Computed values

Within r2SCAN, monoclinic Ag₅TeO₆ [C2/m, #12] is found to have a volume-normalised absorption cross-section of a small spherical particle in water over 400–700 nm of 10 μm²/μm³ and a volume-normalised absorption cross-section of a small spherical particle in water over 700–1350 nm of 14 μm²/μm³.
AgTcCl5 [P-1] was studied in r2SCAN+rVV10, where its density of states effective mass of holes equals 4.4 m_0, its effective density of states in the valence band at 300 K equals 2.3e+20 per cm³ and its VB1–VB2 splitting in the spin channel of the VBM equals 0.03 eV.